formula & symmetry & theory & volume [Å³ per atom] \\
\hline
FeVAs2 & Pbcn, No. 60 & r²SCAN & 15.2 \\
Ba$_7$Sr$_8$Ge(O$_2$)$_{16}$ & P1, #1 & r²SCAN & 15.7 \\